DFT results

- Rb₂Y₂PaSe₆ (C2/m): r2SCAN+rVV10 average partial charge on rubidium by Bader partitioning 0.81 e, average partial charge on yttrium by Bader partitioning 1.97 e, average partial charge on protactinium by Bader partitioning 2.12 e, average partial charge on selenium by Bader partitioning -1.28 e
- YRuIrB₂ (I-4m2): DFT-r2SCAN partial DOS of Y 4d states at EF per eV and Y atom 0.28, partial DOS of Ru 4d states at EF per eV and Ru atom 0.21, partial DOS of Ir 5d states at EF per eV and Ir atom 0.14, partial DOS of B 2p states at EF per eV and B atom 0.11